DFT results

r²SCAN gives the Cu-Ag compound CuAg₄ in I4/mmm, no. 139 an interband ε_2 at 3 eV of 3.2 and an interband ε_2 at 5 eV of 4.0.
r²SCAN gives SrAu3Al4 in P4/mmm an average atomic basin volume of strontium from Bader analysis of 18.7 Å3, an average atomic basin volume of gold from Bader analysis of 35.7 Å3 and an average atomic basin volume of aluminum from Bader analysis of 8.8 Å3.
r2SCAN+rVV10 gives Rb₂TiSe₂S in P1̄, no. 2 a bulk modulus divided by modulus of rigidity of 2.32, a longitudinal wave speed c_L of 2.89 km/s, a transverse sound velocity of 1.51 km/s, a Debye-averaged speed of sound of 1.69 km/s, a Θ_D of 157 K and a lower limit of lattice thermal conductivity of 0.32 W/mK.
r2SCAN+rVV10 predicts that the strontium calcium silver nitride SrCa₂AgN in P4/mmm, no. 123 has an unscreened Drude plasma energy of 3.48 eV, an unscreened plasma energy (minimum over polarisation directions) of 3.43 eV, a lowest plasmon energy of 6.25 eV, a solar absorptivity of the opaque material of 55 %, a luminous transmittance T_lum for a 10 nm thin film of 63 % and a hyperbolic spectral bandwidth Δ(ħω) of 0.00 eV.
r²SCAN gives Zr₂AsTe in P6₃/mmc, no. 194 an average partial charge on zirconium by Bader partitioning of 1.52 e, an average partial charge on arsenic by Bader partitioning of -1.84 e and an average partial charge on tellurium by Bader partitioning of -1.21 e.
r2SCAN + SOC gives GeTe₂O₆ in C2/c, no. 15 a hole-band spin splitting of 0.00 meV, a spin-splitting coefficient α_VB of 0.00 eV Å, a spin splitting of the conduction band of 0.00 meV and a conduction-band spin-splitting coefficient α of 0.00 eV Å.
r²SCAN gives Sr2Rh2Cd in Immm a zz component of the Sr electric-field-gradient tensor in its principal axis system of -5.55 ×10²¹ V/m², an electric field gradient asymmetry η at the strontium nucleus of 0.64, a magnitude of C_Q(Sr) of 40.9 MHz, a frequency of the uppermost Sr NQR line of 6.59 MHz, a zz component of the Rh electric-field-gradient tensor in its principal axis system of -3.73 ×10²¹ V/m² and an electric field gradient asymmetry η at the rhodium nucleus of 0.25.
r²SCAN predicts that the titanium iron arsenide Ti₃FeAs₂ in P4̄m2, no. 115 has a zz component of the Fe electric-field-gradient tensor in its principal axis system of -3.34 ×10²¹ V/m², an electric field gradient asymmetry η at the iron nucleus of 0.79, a zz component of the As electric-field-gradient tensor in its principal axis system of -3.45 ×10²¹ V/m², an electric field gradient asymmetry η at the arsenic nucleus of 0.96, a magnitude of C_Q(As) of 26.0 MHz and a frequency of the uppermost As NQR line of 14.8 MHz.